{"compound": "B2 PrHg(111)/hexagonal BeO(0001)A stack", "method": "r2SCAN+rVV10", "minimum atom–atom distance between film and substrate [Å]": 2.46, "interface dipole potential [eV]": 0.08}
{"compound": "cubic LiZn(111)/hexagonal Si3N4(10-10) stack", "method": "r2SCAN+rVV10", "minimum atom–atom distance between film and substrate [Å]": 1.89, "interface dipole potential [eV]": -3.37}
{"compound": "rhombohedral HgIn(01-12)/stannite-type Cu2CdSnTe4(103) stack", "method": "r2SCAN+rVV10", "minimum atom–atom distance between film and substrate [Å]": 2.64, "interface dipole potential [eV]": -0.70}
{"compound": "P6/mmm NbAu2(10-10) on Pnma GdAlO3(110)", "method": "r2SCAN+rVV10", "minimum atom–atom distance between film and substrate [Å]": 2.13, "interface dipole potential [eV]": 1.26}